trigonal La$_{2}$Y$_{3}$LuO$_{9}$ [P3m1], +0.8% (10$\bar{1}$0) biaxial strain; DFT-HSE06; calculated smallest direct gap: 5.587 eV; energy relative to the unstrained cell: 0.443 meV/atom; mean in-plane stress, positive in tension: 0.715 GPa
Na3Ba3As2Bi [P-62m], at 3 GPa; DFT-HSE06; calculated smallest direct gap: 1.361 eV; hole mass (harmonic mean over directions): 0.306 m_e
monoclinic HgN$_{4}$H$_{8}$Cl$_{2}$ [C2/m], in the unit cell of ZnN$_{4}$H$_{8}$Cl$_{2}$; rev-vdW-DF2; calculated smallest direct gap: 2.938 eV
monoclinic Ga$_{7}$AlAs$_{2}$Sb$_{6}$ [Pm], +2.4% biaxial strain parallel to (001), zero out-of-plane strain; DFT-HSE06; calculated smallest direct gap: 0.155 eV
tetragonal ordered Cd$_{0.5}$Zn$_{0.5}$S [P$\bar{4}$m2], -1.6% (110) biaxial strain; vdW-DF-cx; calculated smallest direct gap: 1.558 eV
trigonal Mg$_{3}$Cd$_{3}$S$_{4}$Se$_{2}$ [P3m1], +1.5% (0001) biaxial strain; DFT-HSE06; calculated smallest direct gap: 2.396 eV; hole mass (harmonic mean over directions): 0.535 m_e; energy relative to the unstrained cell: 3.009 meV/atom; mean in-plane stress, positive in tension: 1.351 GPa
NiGeO2 [P1], at 2 GPa; DFT-HSE06; calculated smallest direct gap: 0.925 eV
tetragonal CaSnO$_{3}$ [P4/mbm]; DFT-HSE06; calculated smallest direct gap: 4.110 eV; median energy of the optical transitions: 10.32 eV
CO2 [P42/mnm], at 2 GPa; GW (G0W0@PBE); calculated smallest direct gap: 11.04 eV
cubic Ba$_{2}$TlSbO$_{6}$ [Fm$\bar{3}$m]; DFT-r2SCAN (remark: doubtful: the gap is so narrow that the bands may be crossed or inverted); calculated smallest direct gap: 0.130 eV
CH3F [P21/c]; DD-RSH-CAM; calculated smallest direct gap: 13.37 eV
wurtzite ZnSe [P63mc], -3% uniaxial strain along [11-20]; SOGGA11; calculated smallest direct gap: 1.831 eV [experiment: unstrained ZnSe (wurtzite, P63mc): band gap = 2.8 eV (0 K, direct)]